{"formula": "Ag", "sg": "Fm-3m", "xc": "PBEsol+SOC", "average Fermi velocity [10⁵ m/s]": 13.83}